DFT results

otherwise H-terminated InN(0001), reaction NH3(g) + C2H5* → NH2* + C2H6(g) (exchange with a surface group; the molecule's H atom bonds to the surface group's C atom, and the rest of the molecule stays on the surface) at a surface In atom, H on three top atoms in four, a neighbouring In bears H, 1.30 nm² cell by RPBE//r2SCAN+rVV10 (remark: not checked against measurements) → activation barrier (from the adsorbed state) 1.37 eV, transition-state energy (relative to the separated reactants) 0.43 eV, reverse barrier (from the adsorbed products) 0.68 eV